With DFT-LDA, we obtain for neutral interstitial hydrogen in Al5Mn2V (I4/mmm, #139) (32-atom cell) a density of states N(E) averaged over approximately EF ± 0.4 eV of 0.557 states/eV per atom, a spin polarization around the Fermi energy of -26.64 %, a net spin magnetization integrated over the cell of 17.59 μB and a largest local magnetic moment (spin contribution) of 2.567 μB.
With r2SCAN meta-GGA, we obtain for W2Si3C5 (Imm2, #44) a density of states N(E) averaged over approximately EF ± 0.4 eV of 0.320 states/eV per atom.
Calculations on Y2SiS (I41/amd, #141) with N12-SX yield a density of states N(E) averaged over approximately EF ± 0.4 eV of 0.161 states/eV per atom.
With HSE06 hybrid DFT, we obtain for Sr3Ca5 (Cmmm) a density of states N(E) averaged over approximately EF ± 0.4 eV of 0.934 states/eV per atom.
With vdW-DF3-opt2, we obtain for W substituting for Ca in CaCd2 (P63/mmc) (1 in 12) a density of states N(E) averaged over approximately EF ± 0.4 eV of 0.560 states/eV per atom.
Calculations on neutral interstitial lithium in VZr2S4Te2 (Cm, #8) (27-atom cell) with r2SCAN meta-GGA yield a density of states N(E) averaged over approximately EF ± 0.4 eV of 0.317 states/eV per atom, a spin polarization around the Fermi energy of 61.12 %, a net spin magnetization integrated over the cell of 4.999 μB and a largest local magnetic moment (spin contribution) of 1.650 μB.
With DFT-LDA, we obtain for neutral interstitial germanium in Mg4BaGe3 (P4/mmm, #123) (32-atom cell) a density of states N(E) averaged over approximately EF ± 0.4 eV of 0.239 states/eV per atom.
Calculations on CrNb2Ta3C6 (P3m1, #156) with r²SCAN+rVV10 yield a density of states N(E) averaged over approximately EF ± 0.4 eV of 0.308 states/eV per atom, a spin polarization around the Fermi energy of -2.32 % and a largest local magnetic moment (spin contribution) of 2.262 μB.
Calculations on phosphorus at the bismuth position (9-fold site) in Bi3La7N2 (I4/mmm, #139) (1 in 6) with HSE06 hybrid DFT yield a density of states N(E) averaged over approximately EF ± 0.4 eV of 0.594 states/eV per atom.
Calculations on iron at the aluminum position (3-fold site) in D011 Al3Ni (1 in 24) with HSE06 hybrid DFT yield a density of states N(E) averaged over approximately EF ± 0.4 eV of 0.256 states/eV per atom, a spin polarization around the Fermi energy of -1.41 %, a net spin magnetization integrated over the cell of 2.91 μB and a largest local magnetic moment (spin contribution) of 3.024 μB.
With GGA-PBEsol, we obtain for a neutral vacant neodymium site in hexagonal NdH3O3 (28-atom cell) a density of states N(E) averaged over approximately EF ± 0.4 eV of 0.628 states/eV per atom, a spin polarization around the Fermi energy of 97.76 %, a net spin magnetization integrated over the cell of 6 μB and a largest local magnetic moment (spin contribution) of 2.415 μB.
With optB88-vdW, we obtain for Y5Ge3 (P63/mcm) a density of states N(E) averaged over approximately EF ± 0.4 eV of 0.627 states/eV per atom.
Calculations on ZnPt2Ti3 (Pmma, #51) with r²SCAN+rVV10 yield a density of states N(E) averaged over approximately EF ± 0.4 eV of 0.633 states/eV per atom, a spin polarization around the Fermi energy of 11.91 % and a largest local magnetic moment (spin contribution) of 0.665 μB.
Calculations on neutral interstitial hydrogen in Bi2SnBa2 (P4/mbm, #127) (30-atom cell) with WC yield a density of states N(E) averaged over approximately EF ± 0.4 eV of 0.470 states/eV per atom.
With r2SCAN meta-GGA, we obtain for a neutral Nb vacancy (site 1 of 3) in TaNb2C3 (C2/m) (36-atom cell) a density of states N(E) averaged over approximately EF ± 0.4 eV of 0.294 states/eV per atom.
Calculations on antimony at the germanium position (9-fold site) in Ni4Pd3Ge4 (Imm2, #44) (1 in 12) with rev-vdW-DF2 yield a density of states N(E) averaged over approximately EF ± 0.4 eV of 0.436 states/eV per atom.
Calculations on Rh3IrMo8Nb4 (Cm, #8) with GGA-PBEsol yield a density of states N(E) averaged over approximately EF ± 0.4 eV of 1.089 states/eV per atom, a largest normal-mode wavenumber at the simulation cell's Brillouin-zone center of 301.2 cm^-1 and an energy relative to the composition-weighted average of NbMo2Ir and NbMo2Rh in their Ama2 forms of -0.615 meV per atom.
With r2SCAN meta-GGA, we obtain for iodine at the tellurium position (6-fold site) in a sheet of Bi3Te4 (25% I) (remark: doubtful) a density of states N(E) averaged over approximately EF ± 0.4 eV of 0.550 states/eV per atom.
With GGA-PBEsol, we obtain for lanthanum at the strontium position in AuSrSbSe3 (P21/m, #11) (1 in 4) a density of states N(E) averaged over approximately EF ± 0.4 eV of 0.216 states/eV per atom.
With LDA (VWN), we obtain for NbBSe (R-3m) (remark: doubtful) a density of states N(E) averaged over approximately EF ± 0.4 eV of 0.203 states/eV per atom.
With r2SCAN meta-GGA, we obtain for HgNi5 (Cmmm, #65) a density of states N(E) averaged over approximately EF ± 0.4 eV of 1.127 states/eV per atom, a spin polarization around the Fermi energy of -68.94 % and a largest local magnetic moment (spin contribution) of 0.696 μB.
With HSE06 hybrid DFT, we obtain for Ir4WV3 (Imm2, #44) a density of states N(E) averaged over approximately EF ± 0.4 eV of 0.234 states/eV per atom and an energy relative to the composition-weighted average of VIr and WIr in their Cmmm forms of 7.658 meV per atom.
With r2SCAN meta-GGA, we obtain for Zr2Mg3 (R-3m, #166) a density of states N(E) averaged over approximately EF ± 0.4 eV of 0.712 states/eV per atom.
Calculations on a neutral vacant silicon site (site 3 of 5) in SnSi5C4Ge2 (Pm, #6) (24-atom cell) with GGA-PBEsol yield a density of states N(E) averaged over approximately EF ± 0.4 eV of 0.124 states/eV per atom.
Calculations on arsenic at the bismuth position in Bi4SnSc5 (I4/m, #87) (1 in 12) with r2SCAN meta-GGA yield a density of states N(E) averaged over approximately EF ± 0.4 eV of 0.302 states/eV per atom.
Calculations on a neutral palladium-on-magnesium antisite in CuPd2Mg (P4/mmm, #123) (32-atom cell) with r2SCAN meta-GGA yield a density of states N(E) averaged over approximately EF ± 0.4 eV of 0.269 states/eV per atom.
With HISS, we obtain for Na substituting for Nb in NbRh (P4/mmm) (1 in 16) a density of states N(E) averaged over approximately EF ± 0.4 eV of 0.690 states/eV per atom.
Calculations on A15 AlNb3 with HISS yield a density of states N(E) averaged over approximately EF ± 0.4 eV of 0.973 states/eV per atom.
With vdW-DF2, we obtain for a neutral Ni-on-Sc antisite in ScNi2P2 (I4/mmm) (25-atom cell) a density of states N(E) averaged over approximately EF ± 0.4 eV of 0.450 states/eV per atom.
Calculations on Mg3Al13 (Amm2) with mBEEF yield a density of states N(E) averaged over approximately EF ± 0.4 eV of 0.334 states/eV per atom.
Calculations on Al7Ti (Fm-3m, #225) with HSE06 hybrid DFT yield a density of states N(E) averaged over approximately EF ± 0.4 eV of 0.506 states/eV per atom.
With r2SCAN meta-GGA, we obtain for neutral interstitial silver in Bi4AgPd3Sr2 (P-4m2, #115) (30-atom cell) a density of states N(E) averaged over approximately EF ± 0.4 eV of 0.395 states/eV per atom.